First-principles data

According to r2SCAN, fluorine interstitial impurity at the Σ75 asymmetric boundary in bcc molybdenum ((3 4̄ 0)/(2 1̄1 10), 52.2° misorientation) (stability rank 2 (of 129 sites, from the most stable down) by ML interatomic potential, 0.67 solute atoms per nm² of area) has a nearest-neighbour F–Mo spacing (minimum) of 2.08 Å, a Bader partial charge on the F solute of -0.81 e and a Voronoi cell volume of the F solute of 14.3 Å³.